{"formula": "Si32P4O74 supercell representing PSG with Si/P = 8", "case": "reaction P-O + H2 → P-H + H-O of one molecule with one P-O bond, one representative 1.55 Å P–O bond in a 145° P–O–Si linkage, with 4 O ligands on the attacked P and 1 P and 1 Si on the leaving O", "xc": "PBE0-D3(BJ) on r2SCAN+rVV10 geometries", "remark": "the glass is a bond-switching model; the highest of 2 saddles; the H passes by way of another atom; a higher saddle may lie on the way", "calculated E_LUMO − E_HOMO at Γ for the TS cell [eV]": 6.55}